Calculated properties

According to r²SCAN molecular dynamics, one impact of a neutral 50 eV Ar atom on clean Si(100) surface with the p(2×2) buckled-dimer reconstruction (incident at 55° from the normal, on a line that passes 0.80 Å from Si at the top and 1.31 Å from Si 1.4 Å below the top, slab at 0 K) (remark: not checked against measurements; not converged with the k-mesh; one trajectory, not a mean) has a number of ruptured slab bonds left unhealed between the remaining atoms after relaxation of 9. At the LAK ΔSCF on r²SCAN geometries level, a Zn atom (neighbours O at 1.91, 1.97, 2.00 and 2.13 Å; nearest metal Zn at 2.86 Å; 3.69 Å from the defect) at an O vacancy (charge +2; the missing O was bonded to 1 Ga and 3 Zn; nearest metals Zn at 2.3 Å, Zn at 2.8 Å, Zn at 3.3 Å, Zn at 3.3 Å and Zn at 3.6 Å) in Ga-Zn-O in the amorphous phase (Ga:Zn at. ratio 1:2) (remark: not checked against measurements; a learned potential made the glass; includes a lasting rearrangement of the glass; without the cell's charged background, about 0.2 eV higher per unit of positive charge) shows a zinc 2p core-level binding energy minus its mean value in the film without defects of -0.47 eV. At the LAK on r²SCAN geometries level, an In atom (neighbours O at 2.06, 2.15, 2.23, 2.23 and 2.39 Å; H at 1.83 Å; nearest metal Zn at 3.03 Å; 1.83 Å from the defect) at interstitial H (charge -1; as H on metal; nearest metals In at 1.8 Å, In at 2.1 Å, Zn at 2.2 Å, Zn at 2.4 Å and Zn at 3.2 Å) in amorphous phase of In-Ga-Zn-O with 1:1:4 cation stoichiometry (remark: such values missed their lab check, which had only other elements; a learned potential made the glass; usually not the lowest form at this charge; the sign means little, as η is near 1) shows an indium-115 quadrupolar coupling C_Q of -291 MHz and a quadrupolar asymmetry parameter ηQ of 0.87. According to ωB97M-V//r²SCAN+rVV10, the reaction OH* + phenol → OPh* + H2O (surface group's replacement) on hydroxylated β-Ga2O3(010) with a terminal-OH coverage of 5.8 per nm² and a bridging-OH coverage of 5.8 per nm² (cell cross-section 1.37 nm² parallel to the surface) (remark: not checked against measurements; the barrier may be largely the molecule's release from another site) has an Ea from the adsorbed state of 0.70 eV, an apparent activation energy (TS relative to the separated reactants) of -0.43 eV, an activation energy of the reverse reaction starting from the adsorbed products of 0.27 eV and an overall kinetic barrier for reaction and desorption (largest cumulative climb between any state and a later one) of 0.88 eV. According to DFT (r2SCAN), an undercoordinated C atom with three Si neighbours near the interface of 4H-SiC/SiO2 on the polar faces of the 4H-SiC (0.8 Å into the 4H-SiC from interface 2, the C face, (000-1), of 4H-SiC against SiO2, total charge +1, reaction: among the atoms of C-H + H on an anion, a step that breaks O-H and forms C-H) (remark: one path at one site in one model; the reactants have a lower arrangement; the same calculation in HSE06 missed its lab check) has an EIS relative to neutral dangling bond + H2(g) + hole at 4H-SiC VBM of -2.39 eV. At the DFT (r2SCAN) level, an In atom (bonded to 6 O; 3.63 Å from the defect) at an O vacancy holding two H (charge 0; as two H on metals; the missing O was bonded to 1 In and 2 Zn; nearest metals Zn at 1.9 Å, In at 2.1 Å, Zn at 2.1 Å, Zn at 2.8 Å and Zn at 3.0 Å) in amorphous In-Ga-Zn oxide (In:Ga:Zn = 5:1:6) (remark: not checked against measurements; a learned potential made the glass; includes a lasting rearrangement of the glass; with the core hole its sign may differ) shows an initial-state contribution to the In 1s binding energy shift from the average over In atoms in the defect-free film of 0.01 eV and a defect-induced initial-state shift in the In 1s binding energy of the same atom of 0.13 eV. According to ωB97M-V/C-PCM//B3LYP-D4, HF2⁻-mediated Mo–O bond scission in the MoO3 model cluster MoO2(OH)-OMoO2OH in water (1 supplementary explicit water, [etchant] 1 mol/L, the new group coordinating to the metal as the first step) (remark: this method missed its lab check; the change with temperature is unreliable; the metal has fewer neighbors than in many solids, so may react far more easily than its film; the metal may hold too few waters; with so few waters the barrier may be far off; ωB97M-V's barriers on metals are below measured ones; forms with a further bridge, which can be much lower, were left out) has a log10 k (Eyring, per bond, k in s⁻¹, 80 °C, 1 M etchant) of 8.0. According to DFT (r2SCAN), O-vacancy defect in an a-In-Sn-O film composition of In:Sn = 1:1 (atomic) (mean value over the sites) (remark: a learned potential made the glass; not checked against measurements; the RPA puts such levels lower in energy; some of its traps are shallow in r2SCAN, and may ionise in a larger cell) has a transition level ε(2+/0) measured down from the CBM of -0.52 eV, a (+2/0) charge transition level below the conduction band minimum, after any downhill hop in each charge state of -0.65 eV and a thermodynamic +2/0 transition level measured down from the CBM, both charges on a single site of -0.30 eV. According to hybrid DFT (HSE06), a pair made of a hydrogen interstitial and a substitutional lanthanum impurity at the aluminum site in alpha-alumina [#167] (charge 0, spin 1/2, about C1 symmetry, nucleus: O with 4 Al at 1.88 to 2.02 Å and 1 H at 2.00 Å, 2.0 Å from the atom with the most spin) (remark: this charge is never the stable one) has an isotropic hyperfine interaction with the oxygen-17 nucleus of -45.8 MHz, a ¹⁷O dipolar hyperfine coupling T (A∥ = a_iso + 2T) of -10.2 MHz, a nuclear quadrupole coupling constant of ¹⁷O of 2.15 MHz, an electric field gradient asymmetry parameter of 0.31, a Voronoi spin population of the atom of 0.056 electrons and a local s-channel spin population (PAW-sphere projection) of 0.005 electrons. At the rev-vdW-DF2 level, Ta(NH3)Cp(CO)3 adsorbed on N-terminated ε-TaN(10-11) (remark: some starts fell apart, so it may be short-lived) shows a net charge of the adsorbed species by Bader analysis of -2.32 e, an adsorbate-induced work function change, one adsorbate per 1.96 nm² of -0.74 eV and a harmonic ν_max of the adsorbate of 3454 cm^-1. At the HSE06 ΔSCF level, an Al atom (bonded to 4 O at 1.75 to 1.99 Å; 3.8 Å from the defect's centre; 2.9 Å into the amorphous Al2O3 from the interface) at an O vacancy with added F (charge +1; 0.9 Å into the amorphous Al2O3 from the interface) in a stack of amorphous Al2O3 on an amorphous InGaZnO4 substrate (remark: atoms' shifts narrowly missed their lab check; one small model of the interface; includes a wider rearrangement of the stack; atoms move off their sites; the frozen core made Al's shifts 12% off in test molecules) shows a ΔEB(Al 2p) referenced to the average line position inside the a-Al2O3 layer without the defect of 0.95 eV. According to hybrid DFT (HSE06), a substitutional zinc impurity at the boron site in boron nitride [#216] (total magnetic moment 1 μB for q = 0 and 0 μB for q = -1) has a ΔQ (0/-1) of 0.49 amu^½ Å and a largest shift in atomic position between the relaxed 0 and -1 charge states of 0.04 Å. At the DFT (PBEsol) level, the solute Al on the (111) surface of Rh [Fm-3m] (unreconstructed, with the B step (close-packed, with a triangular microfacet), on the vicinal (332) surface with terraces 12.3 Å wide, one Al per 8.0 Å of step, with Al attached to the step as an adatom) (remark: converged only to about 0.04 eV) shows a ΔΦ relative to the clean surface of -0.02 eV. According to rev-vdW-DF2, the CF3C(O)2CHC(CF3)O + O → CF3C(O)2CC(CF3)O + OH reaction with all species adsorbed on Ir(100) has a r(C···H) of the scissile bond in the transition structure of 1.44 Å, a dTS(H-O), forming bond of 1.27 Å, a rigid-slab imaginary frequency at the first-order saddle point, given as a positive number of 1541 cm^-1, a net QTAIM charge on the adsorbate in the transition state of -1.87 e and a zero-point vibrational energy correction to the forward reaction barrier of -0.14 eV. At the DFT (r2SCAN) level, an Si-site Sb substitution at the coincidence interface joining tetragonal MoSi2(110) to Ti(0001) (replacing the most compressed Si, coverage one solute atom per 0.71 nm², 4:9 matching of surface cells, rotation 0.1°, Ti strain 2.8% and 2.5%) (remark: not checked against measurements; an idealized interface, with no sites tried inside the Ti; a lower structure may exist; a lower, rearranged form isn't counted) shows a bulk-to-segregation-site energy difference for the solute, substitutional in bulk MoSi2 as reference (negative = exothermic segregation) of -0.05 eV. At the PBE0-D3(BJ)/SMD//B3LYP-D4 level, the aqueous reaction Al(OH)2(H2O)-OSi(OH)3 + Cl⁻ (Al–O cleavage, Al silicate cluster model) (3 additional explicit water molecules, 1 M etchant, pathway in which the metal first binds the incoming group) (remark: this method missed its lab check; includes the metal's uptake of water; the metal may hold too few waters; forms with a further bridge, which can be much lower, were left out) shows a G_rel of the Al–Cl bond-forming, H-transfer transition state TS1 (25 °C, zero at separated reactants) of 20.4 kJ mol⁻¹. At the DFT (r2SCAN) level, tetragonal (P42/nmc) ZrO2 with Al on 6.25% of the cation sites and Ta on 6.25% of the cation sites (clamped to the polar phase's (001) plane at +2% biaxial strain, in its own lowest orientation, one quasi-random Zr28Al2Ta2O64 cell) (remark: the same calculation in r2SCAN+rVV10 missed its lab check; the tetragonal cell is distorted, and is tetragonal only on average) shows an energy difference ΔE w.r.t. the monoclinic (m) film of 62.3 meV per formula unit. At the LAK on r²SCAN geometries level, an O atom (bonded to 4 Ga; 2.84 Å from the defect) at an O vacancy holding one H (charge +1; as H on metal; the missing O was bonded to 1 In and 2 Ga; nearest metals Ga at 1.9 Å, Ga at 1.9 Å, In at 2.4 Å, In at 3.4 Å and Ga at 3.5 Å) in In-Ga-O in the amorphous phase (In:Ga at. ratio 1:1) (remark: such values missed their lab check; a learned potential made the glass) shows a ¹⁷O QCC (C_Q) of 3.82 MHz. According to HSE06 on r²SCAN geometries, an O atom (bonded to 1 In and 3 Zn at 1.96 to 2.47 Å) in In-Zn-O in the amorphous phase (In:Zn at. ratio 1:3) (melt-quench model no. 5, without defects) (remark: such values missed their lab check; a learned potential made the glass) has a ¹⁷O QCC (C_Q) of -2.32 MHz. At the rev-vdW-DF2 level, CH3C(CH3)N* dissociation to CH3C(CH2)N* and H* on NiSi(010) with mixed Ni/Si termination (indexed with b < a < c) (remark: not checked against measurements) shows a surface reaction energy ΔE, each adsorbate in its own cell of -0.14 eV. At the r²SCAN+rVV10 level, a single W adatom on Ta(110) with Ti in a quarter of its top layer (remark: this method missed its lab check on metal adatoms; the slab's magnetism may be an artefact; the added element's arrangement is assumed) shows an energy change on adsorbing an isolated atom on the surface (negative if bound) of -6.404 eV. According to DFT (r2SCAN), a Ga atom (bonded to 4 O at 1.79 to 2.00 Å) in amorphous phase of In-Ga-Zn-O with 1:1:2 cation stoichiometry (melt-quench model no. 7, without defects) (remark: such values missed their lab check; a learned potential made the glass) has a ⁷¹Ga QCC (C_Q) of 27.4 MHz and a quadrupolar asymmetry parameter ηQ of 0.48. According to HSE06-D3(BJ)//r²SCAN+rVV10, the reaction Ge-O-H* + TiCl4 → Ge-O-TiCl3* + HCl (next cycle's ligand exchange; following O-H* + GeCl4 → O-GeCl3* + HCl and then O-GeCl3* + H2O → O-GeCl2(OH)* + HCl and then O-GeCl2(OH)* + H2O → O-GeCl(OH)2* + HCl and then O-GeCl(OH)2* + H2O → O-Ge(OH)3* + HCl; the grafted Ge is bonded to one O of the surface) on (101) face of α-cristobalite (SiO2) bearing 4.9 single silanols (≡Si–OH) per square nanometre (calculated in a cell of 1.63 square nanometers) (remark: not checked against measurements) has an E_ads before reaction (negative = bound) of -0.86 eV, a reaction energy with reactants and products at infinite separation of -0.35 eV, a reaction energy from isolated reactants to adsorbed products (before desorption) of -0.87 eV and an energy of desorption of the volatile reaction product of 0.53 eV. According to HSE06 on r²SCAN geometries, a Ga atom (bonded to 6 O; 2.46 Å from the defect) at interstitial H (charge +1; as a hydroxyl; nearest metals Ga at 2.5 Å, In at 2.5 Å, Ga at 2.7 Å, In at 2.7 Å and Ga at 3.0 Å) in In-Ga-O in the amorphous phase (In:Ga at. ratio 3:1) (remark: such values missed their lab check; a learned potential made the glass; includes a lasting rearrangement of the glass) has a ⁷¹Ga QCC (C_Q) of 18.1 MHz.